First-principles data

Task: estimate the vdW-DF3-opt1 result for the (010) face of calcium lead telluride (CaPb2Te3) in Immm, no. 71 (16.0 Å film).
Answer: calculated band gap Eg 1.08 eV

Task: estimate the r2SCAN result for the (110) face of intermetallic V3Mo2Rh in P4/mmm, no. 123 (8.6 Å film).
Answer: vacuum work function 4.69 eV

Q: What does PBEsol+SOC give for the (010) face of intermetallic VCo5 in Cmmm, no. 65 (10.5 Å film) (remark: doubtful)?
A: The surface energy is 3.01 J/m2.

Q: What does SCAN give for calcium bismuth oxide (CaBi2O4) in C2/m, no. 12?
A: The calculated lowest direct band-gap energy E_dir is 2.314 eV.

Task: estimate the PBEsol result for the (110) surface of MnRh2Al in Fm-3m (4.2 Å film).
Answer: calculated band gap Eg 0.00 eV

Task: estimate the r2SCAN+SOC result for a neutral germanium vacancy (site 2 of 5) in ordered Ge2.5Si2.5C in P1, no. 1 (48-atom cell, from the pure elements) (remark: doubtful: it includes the strain energy of another functional's geometry).
Answer: defect formation energy 1.17 eV

Q: What does PBEsol give for lead copper fluoride (PbCuF4) in C2/m, no. 12?
A: The largest local magnetic moment (spin contribution) is 0.684 Bohr magnetons.

Q: What does LDA give for P substituting for Te (site 2 of 2) in LiHTe in Pmc21 (25% P) (remark: doubtful)?
A: The net magnetic moment of the simulation cell (spin only) is 0.491 Bohr magnetons and the largest local magnetic moment (spin contribution) is 0.140 Bohr magnetons.

Task: estimate the HSE06 result for magnesium-site silver in intermetallic Ca5Mg in P-6m2, no. 187 (1 in 4).
Answer: substitution energy -0.85 eV

Q: What does PBEsol give for La3Pd6Zn2Al in P-3m1?
A: The DOS within ~0.4 eV of EF is 0.504 states/eV per atom, the stiffness matrix element C11 is 136.4 GPa, the stiffness matrix element C12 is 74.72 GPa, the stiffness matrix element C13 is 50.89 GPa, the stiffness matrix element C33 is 122.1 GPa and the stiffness matrix element C44 is -1.95 GPa.

Task: estimate the HSE06 result for nickel-site iron (11-fold site) in nickel hafnium germanide (Ni6HfGe4) in P-6m2, no. 187 (1 in 18) (remark: doubtful: a missing or small moment may come from starting with too little spin, or none).
Answer: substitution energy 1.92 eV

Q: What does PBEsol give for CaGe2N4Zn in I-4, no. 82?
A: The ρ is 5.137 g/cc, the average nearest-neighbor distance ⟨dNN⟩ is 1.946 angstrom, the a-axis lattice constant is 4.953 angstrom, the unit-cell parameter c is 8.084 angstrom and the average distance from Ge to its 4 nearest neighbors is 1.869 angstrom.